DFT results

compound & symmetry & case & functional & remark & result \\
\hline
NbTiSi$_2$As$_2$ & P4mm & - & DFT-LDA & - & D(E) averaged from about 0.4 eV below to about 0.4 eV above E$_F$ 0.315 states/eV per atom \\
Rb2TlBr3 & Immm & (100) surface, 9.5 Å film & r2SCAN meta-GGA & - & specific surface energy 0.20 J/m2 \\
Ni$_2$SeTe$_2$ & P-1 & - & PET-OMat-S (machine-learned potential) & - & lowest optical-branch frequency at the BZ center (negative for an imaginary mode) 41.41 cm-1 \\
Zn$_3$Pt$_4$Mg & I4/mmm & - & DFT (PBEsol) & - & D(E) averaged from about 0.4 eV below to about 0.4 eV above E$_F$ 0.232 states/eV per atom \\
brownmillerite-type dicalcium aluminate & - & tantalum on the calcium site, 1 in 8 & DFT (PBEsol) & - & ΔE$_{sub}$ 6.21 eV \\
TiPtNi$_3$Si$_3$ & Cmm2 & - & PET-OMat-S (machine-learned potential) & doubtful: the cell and its end members may not have kept one structure & mixing energy relative to Ni$_4$TiSi$_3$ and Pt$_4$TiSi$_3$ in the Cmm2 structure 36.26 meV atom⁻¹ \\
Bi2AsS & R-3m & (11-20) surface, 8.0 Å film & PET-OMat-S (machine-learned potential) & - & specific surface energy 0.26 J/m2 \\
BaPtZn & P-6m2 & - & r2SCAN meta-GGA & - & D(E) averaged from about 0.2 eV below to about 0.2 eV above E$_F$ 0.344 states/eV per atom; mean Fermi speed 5.730 10⁵ m/s \\
GaB$_2$P$_2$Sb (11-20) surface & P3m1 & 5.4 Å film & PET-MAD-S 1.6 (machine-learned potential) & - & specific surface energy 0.97 J/m2 \\
AgPd$_2$Ca$_2$ & Immm & - & OFR2 & doubtful: it includes the strain energy of another functional's geometry & E$_{form}$ -0.56 eV per atom \\
Ag10In3SnSb2 & Pm & neutral Ag vacancy (site 1 of 10), 32-atom cell & r²SCAN+D3(BJ)-ATM & - & D(E) averaged from about 0.4 eV below to about 0.4 eV above E$_F$ 0.311 states/eV per atom \\
B19′ PdTi (010) surface & - & 13.6 Å film & MS-PBEl & doubtful: it includes the strain energy of another functional's geometry & specific surface energy 1.90 J/m2 \\
Al$_2$AuPtCa & P4/nmm & neutral gold antisite on the calcium site, 30-atom cell & r2SCAN meta-GGA & - & mean outward relaxation of the nearest neighbours around the defect -0.013 angstrom; maximum atomic displacement in the host lattice 0.127 angstrom \\
TiRhPtZn & I-4m2 & (100) surface, 10.0 Å film & r2SCAN meta-GGA & - & average nearest-neighbour interatomic distance 2.611 angstrom; film thickness (nucleus to nucleus) 8.531 angstrom; minimum interatomic distance 2.522 angstrom \\
potassium trifluorostannate(II) (KSnF$_3$) & R-3 & (10-11) facet, 16.0 Å film & DFT-LDA & doubtful: it includes the strain energy of another functional's geometry & specific surface energy 0.46 J/m2 \\
ScNiAl2 & Cmcm & (001) surface, 16.6 Å film & r²SCAN+rVV10 & - & specific surface energy 2.26 J/m2 \\